First-principles data

NaY7Ag2Si6As4 (R3m)
functional: a learned potential, on a structure that the potential relaxed and DFT didn't
volume by a learned potential, on a structure that it relaxed and DFT didn't: 21.66 Å³ per atom
formation energy by a learned potential, on a structure that it relaxed and DFT didn't: -0.930 eV per atom
energy above rivals by a learned potential, on a structure that it relaxed and DFT didn't: 77 meV per atom

Cs8 F21 H3 K4 La4 (No. 2)
functional: r2SCAN+U ΔSCF, scaled to measurement
estimated energy of Ce³⁺'s lowest 4f-5d absorption: 2.20 eV

rutile HfO2 (P42/mnm)
functional: HSE
calculated least direct gap: 5.64 eV
measured: HfO2 (phase not stated): smallest direct gap 5.9 eV

K1 Mo2 O12 P3 (No. 5)
functional: r2SCAN+U
formation energy: -2.39 eV/atom

Co1 Pa1 (010) (No. 63), no spin
functional: r2SCAN+rVV10
surface energy: 1.56 J/m2

B1 Li1 Si1 (No. 216), start: HSE06
functional: GW (G0W0 from HSE06)
calculated band gap: 0.91 eV

Cu1 La4 Pd3 (111) (No. 25)
functional: r²SCAN
surface energy: 0.86 J/m2

Cr3 Hf1 In2 Se16 Ti2 Tl4 (No. 5)
functional: r²SCAN
shear modulus: 12 GPa
Young's modulus: 33 GPa

Hf16Ti6IrNbO48 (Cmmm), start: r²SCAN
functional: GW (G0W0 from r2SCAN)
calculated band gap: 2.76 eV

B2 Mo1 O6 (No. 31)
functional: HSE
formation energy: -2.18 eV/atom

Au2 S3 Si1 (No. 69)
functional: r2SCAN+rVV10
formation energy: -0.35 eV/atom

C9 F6 Na1 Sc7 Ta4 W1 (No. 8)
functional: r²SCAN
density: 6.78 g/cm³
energy above competing phases: 101 meV/atom
cohesive energy: 6.78 eV/atom
states at Fermi level: 0.24 per eV per atom

CdZn8O8(OH)F (Cmc21)
functional: HSE06+D3
formation energy: -1.51 eV/atom

BaYbS2 (R-3m)
functional: HSE
calculated band gap: 0.73 eV

Sr1 Te3 Tl4 (No. 140)
functional: r2SCAN+rVV10
volume: 33.1 Å³/atom

LaNiSn (Pnma)
functional: r²SCAN
density: 7.81 g/cm³
energy above competing phases: 3 meV/atom
cohesive energy: 4.60 eV/atom
states at Fermi level: 0.68 per eV per atom

As7 Bi1 Nd8 O32 (No. 1)
functional: HSE
remark: 4f levels left out
calculated band gap: 4.14 eV

Al1 Cu2 In1 Te4 (No. 82)
functional: HSE
formation energy: -0.47 eV/atom

SrMgB2O5 (P21), (010) surface
functional: r²SCAN
surface energy: 0.34 J/m2

TaSi4N7 (P63mc)
functional: HSE
calculated least direct gap: 3.00 eV
calculated band gap with spin-orbit coupling: 2.94 eV
density: 4.81 g/cm³
energy above competing phases: 168 meV/atom

Ge1 La2 Sr1 Te2 (No. 164)
functional: r2SCAN+rVV10
formation energy: -1.66 eV/atom

O3 W1 (No. 62)
functional: HSE
calculated band gap: 2.70 eV
measured: O3 W1 (P21/c): band gap 2.7 eV (n-type)

Y6Hf12Ga4N9 (C2/m), (001) surface
functional: r²SCAN
work function: 3.08 eV

Ir15 La16 O48 Tb1 (111̄) (No. 2)
functional: r²SCAN
remark: may be polar
surface energy: 1.50 J/m2

Mg1 Pt1 Te1 (110) (No. 216)
functional: r²SCAN
adsorption energy of whole CH4 in r2SCAN: -0.10 eV

Al3 Br6 Sb1 (No. 173)
functional: HSE
calculated least direct gap: 3.31 eV

Ni2 Sc1 Te4 (No. 164)
functional: r2SCAN+rVV10
remark: the magnetic order is undecided
largest atomic moment: 0.50 μB
magnetisation: 0.09 T
size of the spin polarisation at Fermi level: 20 %
lead of parallel spins over the best other order: -3 meV per magnetic atom

Sc1 Sn2 (101̄0) (No. 180)
functional: RPBE
adsorption energy of whole N2 in RPBE: -0.32 eV

Mg1 Pt2 Ti1 (001) (No. 59)
functional: r²SCAN
surface energy: 1.44 J/m2

B1 Fe1 Ga1 Se4 (No. 82), neutral Ga vacancy defect (v_Ga), Ga-rich
functional: r²SCAN
formation energy: 2.41 eV

TiNiAu (P4/nmm), (001) surface
functional: learned potential, on a structure that it relaxed and DFT didn't
adsorption energy of OH by a learned potential, on a structure that it relaxed and DFT didn't: 0.05 eV

K1 Nb1 Te2 (No. 160)
functional: HSE
calculated band gap: 1.03 eV